Simulation summary

Q: What does r2SCAN+SOC give for NaLiVF6 [P312, #149]?
A: The net spin moment is 0.1 μB/atom.